Within DFT-r2SCAN, monoclinic Ca4Ni4Pb [C2/m] is found to have a density of electronic states g(E) within roughly 0.2 eV on either side of the Fermi level of 0.605 states/eV per atom.
CrS [P63/mmc] was studied in LAK (remark: not the ground state), where its density of electronic states g(E) within roughly 0.2 eV on either side of the Fermi level equals 0.422 states/eV per atom, its spin polarization near the Fermi level equals 99.28 % and its largest on-site spin moment equals 3.852 Bohr magnetons. As measured, CrS (C2/c) has an ordered moment of 3.4 μB (for Cr, 77 K).
Within OFR2, tetragonal Ni5Ag4 [I4/mmm] is found to have a density of electronic states g(E) within roughly 0.2 eV on either side of the Fermi level of 1.125 states/eV per atom, a spin polarization near the Fermi level of -67.42 % and a largest on-site spin moment of 0.525 Bohr magnetons.
Within DFT-HSE06, tetragonal Ti5In4Ge [P4/mmm] is found to have a density of electronic states g(E) within roughly 0.2 eV on either side of the Fermi level of 0.423 states/eV per atom.
monoclinic Nb4Ru5Ag [C2/m] was studied in AM05, where its density of electronic states g(E) within roughly 0.2 eV on either side of the Fermi level equals 0.619 states/eV per atom.
Within LDA (VWN), tetragonal Ta3Cu5 [P4/mmm] is found to have a density of electronic states g(E) within roughly 0.2 eV on either side of the Fermi level of 0.808 states/eV per atom.
tetragonal Sc5Sb4Se [I4/m] was studied in AM05, where its density of electronic states g(E) within roughly 0.2 eV on either side of the Fermi level equals 0.279 states/eV per atom.
Within DFT (LDA), tetragonal TiPd2 [I4/mmm] (uniaxial strain ε = -3% along [100]) is found to have a density of electronic states g(E) within roughly 0.2 eV on either side of the Fermi level of 0.611 states/eV per atom and a mean Fermi velocity ⟨v_F⟩ of 3.520 10⁵ m/s.
Within MS-B86bl, orthorhombic ScTe2 [Immm] (uniaxial strain ε = +1% along [010]) is found to have a density of electronic states g(E) within roughly 0.2 eV on either side of the Fermi level of 0.318 states/eV per atom.
Within DFT-r2SCAN, V3Co2Pt [P4/mmm] is found to have a density of electronic states g(E) within roughly 0.2 eV on either side of the Fermi level of 1.047 states/eV per atom, an elastic stiffness c11 of 442.7 GPa, an elastic stiffness c12 of 137.8 GPa, an elastic stiffness c13 of 179.4 GPa and an elastic stiffness c44 of 124.9 GPa.
Within PBEsol+U+SOC, tetragonal ErCoC [P42/mmc] (uniaxial strain ε = -1.6% along [100]) is found to have a density of electronic states g(E) within roughly 0.2 eV on either side of the Fermi level of 0.714 states/eV per atom, a largest on-site spin moment of 2.835 Bohr magnetons and a maximum absolute local orbital moment of 3.268 Bohr magnetons.
orthorhombic Ta5Ag3 [Cmm2] was studied in vdW-DF2, where its density of electronic states g(E) within roughly 0.2 eV on either side of the Fermi level equals 0.883 states/eV per atom.
Within vdW-DF3-opt2, tetragonal V5Ru3 [P4/mmm] ((001) plane strained biaxially by +0.75%) is found to have a density of electronic states g(E) within roughly 0.2 eV on either side of the Fermi level of 1.125 states/eV per atom.
cubic Pd7Sb [Fm-3m] was studied in LDA (VWN), where its density of electronic states g(E) within roughly 0.2 eV on either side of the Fermi level equals 1.228 states/eV per atom.
Within SCAN, trigonal TaV5 [P-3m1] is found to have a density of electronic states g(E) within roughly 0.2 eV on either side of the Fermi level of 1.609 states/eV per atom.
Within DFT-HSE06, PdNiPtSi2 [Pmc21] (+1.2% biaxial strain in the (100) plane) is found to have a density of electronic states g(E) within roughly 0.2 eV on either side of the Fermi level of 0.106 states/eV per atom, an energy relative to the unstrained structure of 2.736 meV/atom and a mean biaxial stress (tension positive) of 2.662 GPa.